compound	symmetry	case	method	remark	result	measured
Mg3PAs	Cmme	-	r2SCAN	-	CBM effective mass 0.30 mₑ	-
Mg2Zn3O5	Imm2	+0.5% biaxial strain in the (001) plane	r2SCAN	-	cell parameter a 3.245 Å; b lattice parameter 16.17 Å; c-axis lattice parameter 4.522 Å; calculated density 4.546 g cm⁻³; average nearest-neighbor distance ⟨dNN⟩ 1.969 Å; minimum first-shell distance around Mg 1.963 Å	-
La2Rh2In	P4/mbm	-	RPBE	-	formation energy per atom -0.7 eV/atom	-
MoAs	I41md	-	PBE	-	electronic density of states near the Fermi level (within about 0.2 eV) 0.763 states/eV per atom; mean magnitude of the group velocity on the Fermi surface 3.194 10⁵ m/s	-
příbramite (copper antimony diselenide)	Pnma	-	PBE	-	cell parameter a 6.465 Å; b lattice parameter 4.046 Å; c-axis lattice parameter 15.03 Å; calculated density 5.800 g cm⁻³; average nearest-neighbor distance ⟨dNN⟩ 2.478 Å; minimum first-shell distance around Cu 2.416 Å	-
NbMoS4	P-6m2	+1.5% [11-20] uniaxial strain	PBE+D3(BJ)	-	mean transverse strain ε_trans -0.282 %	-
KEuPd5Ag5	Cmm2	-	PBEsol	-	calculated density 9.105 g cm⁻³; average nearest-neighbor distance ⟨dNN⟩ 2.790 Å; cell parameter a 5.426 Å; b lattice parameter 9.492 Å; c-axis lattice parameter 8.941 Å; avg. 1NN shell distance (Ag site) 2.737 Å	-
HfTiO4	I41md	+1.5% biaxial strain in the (001) plane	PBEsol	-	CBM effective mass 1.24 mₑ	-
GaAl5P6	Cm	-	HSE06@PBE	-	calculated E_gap 2.3 eV	-
ordered Si0.5Sn0.5	R-3m	-	PBE	-	θD^el 314.1 K	-
ScAlO3	R3c	-	r2SCAN	without LO-TO splitting	maximum zone-center phonon frequency (no LO-TO splitting) 719 cm-1	-
B2NAs	P-6m2	in the unit cell of B2NP	rev-vdW-DF2	-	electronic density of states near the Fermi level (within about 0.2 eV) 0.003 states/eV per atom	-
Ni2AsBi	P-6m2	+1.5% (0001) biaxial strain	PBEsol	-	volume per atom 17 A^3/atom	-
Li2AuP	Cmcm	-	PBE	-	formation energy per atom -0.6 eV/atom	-
zinc selenide (ZnSe)	-	-1.2% [110] uniaxial strain	HSE06@PBE	-	calculated E_gap 2.3 eV	unstrained ZnSe (F-43m): band gap = 2.6 eV (0 K)
Co3PtNi3	R3m	+2% [0001] uniaxial strain	PET-OMat-S (machine-learned potential)	-	energy difference ΔE with respect to the unstrained lattice 4.519 meV/atom; longitudinal stress in uniaxial tension (+) or compression (−) 6.051 GPa	-
InScO3	P6_3/mmc	-	r2SCAN	doubtful: it includes the strain energy of another functional's geometry	formation energy per atom -2.8 eV/atom	-
CuGaSTe	R3m	under uniaxial strain of +2% in the [0001] direction, other dimensions fixed	PBEsol	doubtful	minimum first-shell distance around S 2.227 Å	-
PtCu3Al8	C222	+1.5% (001) biaxial strain, out-of-plane dimension fixed	EAM (force field)	-	energy difference ΔE with respect to the unstrained lattice 3.485 meV/atom; mean in-plane normal stress in the tension-positive convention 2.225 GPa	-
In2GaNAs2	Imm2	-	PET-OMat-S (machine-learned potential)	-	volume per atom 22 A^3/atom	-
HfTi3O8	P2/m	-	GFN1-xTB (tight binding)	-	calculated direct gap Eg,dir 1.489 eV	-
MnFePdNi	Pmmm	-	PBE	-	calculated E_gap 0.0 eV	-
Hf3Ti2CrN6	Pm	-	PBEsol	-	electronic density of states near the Fermi level (within about 0.4 eV) 0.395 states/eV per atom; DOS spin polarization near EF 0.31 %; maximum atom-resolved spin moment 1.885 μ_B	-
Sr2AlNbO6	P4/mmm	-	PBEsol	-	volume per atom 12 A^3/atom	-